Calculated properties

Formula & Symmetry & System & Functional & Remark & Net spin moment of the cell [μB] & Largest spin moment on one atom [μB] \\
\hline
ordered Ge$_{1.5}$Si$_{1.5}$N$_{4}$ & Cc & substitutional aluminum on the germanium site (site 3 of 3), on 1 of 6 sublattice sites & GGA-PBEsol & doubtful & 0.000 & 0.000 \\
W$_{2}$Mo$_{2}$S$_{7}$Se & P3m1 & neutral molybdenum vacancy (site 1 of 2), periodic cell with 36 atoms & r²SCAN+D3(BJ) & doubtful: the moment doesn't fit the electron count, so bands are partly filled on this k-mesh & 1.001 & 0.128 \\